DFT results

Crystal	Symmetry	Case	Method	Remark	Result
monoclinic HfO₂	-	defect pair of a scandium-for-hafnium substitution and a scandium-for-hafnium substitution	PBE0	the host may rearrange around Sc_Hf–Sc_Hf(+2); the host may rearrange around Sc_Hf(+1)	pairing energy for (Sc_Hf–Sc_Hf)²⁺ formed from Sc_Hf⁺ + Sc_Hf⁺ (isolated defects minus complex) 1.36 eV
KBePO4	Pna21	interstitial O	r2SCAN with HSE06 band edges	-	no. of unpaired electrons for defect charge +1 1; no. of unpaired electrons for defect charge 0 0.00; no. of unpaired electrons for defect charge -1 1; no. of unpaired electrons for defect charge -2 0.00